Computed values

1. In2ScAsS3 [No. 8]: DFT (PBEsol) formation energy from the elements -0.74 eV atom⁻¹
2. Ag2HfP2 [No. 164]: PET-MAD-S 1.6 (machine-learned potential) formation energy from the elements -0.47 eV atom⁻¹
3. Hg4Se2STe [Amm2]: r2SCAN+D3(BJ)-ATM formation energy from the elements -0.21 eV atom⁻¹
4. HgZn2Sn2Te5 [Imm2]: DFT-LDA formation energy from the elements -0.17 eV atom⁻¹
5. La2GaSi2 [No. 127]: HSE06 hybrid DFT formation energy from the elements -0.72 eV atom⁻¹
6. CdHgZn2Te3Se [No. 8]: HSE06 hybrid DFT formation energy from the elements -0.55 eV atom⁻¹
7. La3BiAs2 [No. 71]: r2SCAN meta-GGA formation energy from the elements -1.63 eV atom⁻¹
8. PbSnS2 [No. 26]: vdW-DF2 formation energy from the elements -0.68 eV atom⁻¹
9. Hf3TiGe2 [Fmm2]: HSE06 hybrid DFT formation energy from the elements -0.69 eV atom⁻¹
10. Sr2AlTaO6 [No. 123]: MACE-MPA-0 (machine-learned potential) formation energy from the elements -3.17 eV atom⁻¹
11. YRhInGa4 [No. 123]: MS2 (remark: doubtful: it includes the strain energy of another functional's geometry) formation energy from the elements -0.60 eV atom⁻¹
12. SrCaSc2N2O2 [No. 6]: HSE06 hybrid DFT formation energy from the elements -2.22 eV atom⁻¹
13. Hf4AlAsN2 [No. 187]: MS-B86bl formation energy from the elements -1.13 eV atom⁻¹
14. Hf2PtS4Se2 [No. 156]: DFT-LDA (remark: doubtful: it includes the strain energy of another functional's geometry) formation energy from the elements -1.22 eV atom⁻¹
15. Na2Mg2PBi [P4mm]: PET-MAD-S 1.6 (machine-learned potential) formation energy from the elements -0.62 eV atom⁻¹
16. BeZn5S4Te2 [Cm]: OFR2 (remark: doubtful: it includes the strain energy of another functional's geometry) formation energy from the elements -0.71 eV atom⁻¹